DFT results

## ordered KI$_{0.2}$Br$_{0.8}$ (No. 139)
r2SCAN+rVV10 results
I-site V$_{zz}$: 2.24 ×10²¹ V/m²
quadrupole asymmetry parameter for iodine: 0.00
magnitude of C$_Q$(I): 37.2 MHz
highest nuclear quadrupole resonance frequency of iodine: 11.2 MHz

## La6CrGe2S14 (P1)
DFT-r2SCAN results
Cr-site V$_{zz}$: -5.12 ×10²¹ V/m²
quadrupole asymmetry parameter for chromium: 0.09
magnitude of C$_Q$(Cr): 18.6 MHz
highest nuclear quadrupole resonance frequency of chromium: 9.30 MHz

## K2Sn2O3 (I213)
DFT-r2SCAN results
O-site V$_{zz}$: 9.18 ×10²¹ V/m²
quadrupole asymmetry parameter for oxygen: 0.01
magnitude of C$_Q$(O): 5.68 MHz
highest nuclear quadrupole resonance frequency of oxygen: 1.71 MHz

## Ta$_2$Nb$_4$Si$_3$C$_3$ (No. 15)
DFT-r2SCAN results
Ta-site V$_{zz}$: 1.57 ×10²¹ V/m²
quadrupole asymmetry parameter for tantalum: 0.30
magnitude of C$_Q$(Ta): 120 MHz
highest nuclear quadrupole resonance frequency of tantalum: 25.5 MHz